We ran r2SCAN+rVV10 on C13H9ClOS in P21 and found that its band-gap shift per unit pressure is -150 meV/GPa, its computed bandgap volume deformation potential α_V is 1.70 eV, its computed a_V (lowest direct gap) is 0.76 eV and its inverse volume compressibility is 11.3 GPa.

We ran DFT-r2SCAN on O4PtSn in Cmmm, no. 65 and found that its band-gap shift per unit pressure is 31.5 meV/GPa, its computed bandgap volume deformation potential α_V is -7.16 eV, its computed a_V (lowest direct gap) is -7.16 eV and its inverse volume compressibility is 227 GPa.

We ran DFT-r2SCAN on Li2O4Rb2Si in P-1, no. 2 and found that its band-gap shift per unit pressure is 132 meV/GPa, its computed bandgap volume deformation potential α_V is -6.64 eV, its computed a_V (lowest direct gap) is -6.62 eV and its inverse volume compressibility is 50.1 GPa.

When C12H8CdN8S2 in P-1, no. 2 is calculated with r2SCAN+rVV10, the band-gap shift per unit pressure is -57.5 meV/GPa, the computed bandgap volume deformation potential α_V is 0.81 eV, the computed a_V (lowest direct gap) is 0.92 eV and the inverse volume compressibility is 14.0 GPa.

When ordered Zr0.75Ti0.25O2 in I-42m, no. 121 is calculated with DFT-r2SCAN, the band-gap shift per unit pressure is 5.4 meV/GPa, the computed bandgap volume deformation potential α_V is -1.06 eV, the computed a_V (lowest direct gap) is -1.97 eV and the inverse volume compressibility is 198 GPa.

We ran r2SCAN+U+rVV10 on Cl10CoW2 in Cc, no. 9 and found that its band-gap shift per unit pressure is -64.6 meV/GPa, its computed bandgap volume deformation potential α_V is 1.05 eV, its computed a_V (lowest direct gap) is 1.14 eV, its volume dependence of the magnetic moment, ∂ln m/∂ln V is 0.02 and its inverse volume compressibility is 16.3 GPa.

When Ag2Mg(CO3)2 in C2/m is calculated with DFT-r2SCAN, the band-gap shift per unit pressure is 20.9 meV/GPa, the computed bandgap volume deformation potential α_V is -1.60 eV, the computed a_V (lowest direct gap) is -4.97 eV and the inverse volume compressibility is 76.5 GPa.

We ran DFT-r2SCAN on Li3As (trilithium arsenide) in P63/mmc, no. 194 and found that its band-gap shift per unit pressure is -38.8 meV/GPa, its computed bandgap volume deformation potential α_V is 1.43 eV, its computed a_V (lowest direct gap) is -4.36 eV and its inverse volume compressibility is 36.8 GPa.